1. (001) FeWO4Cl surface (#129): r²SCAN+U+rVV10 ionization potential 8.6 eV
2. (101) BiTaCl8 surface (#62): r²SCAN+rVV10 ionization potential 8.2 eV
3. (01-12) 3R-copper gallium oxide surface: r²SCAN ionization potential 4.9 eV
4. (001) anti-Ruddlesden–Popper Ba4As2O surface: r²SCAN+rVV10 ionization potential 2.8 eV
5. (210) HoPdAs surface (#62): r²SCAN (remark: 4f levels left out) ionization potential 4.0 eV
6. (10-14) La2CuAlO6 surface (#148): r²SCAN+U ionization potential 6.3 eV
7. SrO2 (I4/m), (100) surface: r²SCAN ionization potential 4.6 eV
8. (101) AlClF4 surface (#14): r²SCAN ionization potential 8.5 eV